Computed values

Calculations on potassium tetrafluoroferrate(III) (space group Cmcm, orthorhombic) with r²SCAN+U yield a lowest optical vibration at Γ in either order of 86 cm⁻¹ and a spin-phonon shift at Γ of 12 cm⁻¹.